Computed values

Formula & Case & Functional & Lowest Wiberg bond order from Fe to the ligand's phosphoryl O & Highest Wiberg bond order from Fe to the ligand's phosphoryl O & Wiberg bond index (WBI) between Fe and the hydroxo ligand & Smallest Wiberg bond order among the Fe–OH2 bonds & Highest Wiberg bond index (WBI) between Fe and a coordinated water molecule \\
\hline
[Fe(HP$_2$O$_7$)(OH)(H$_2$O)$_3$]⁻ anion in water & octahedral, sextet, ligand bound by 2 phosphoryl O, protonated at phosphoryl O; ligand, in any protonation state: pyrophosphate & ωB97M-V/SMD//B3LYP-D4 with no outer waters & 0.30 & 0.38 & 0.59 & 0.16 & 0.18 \\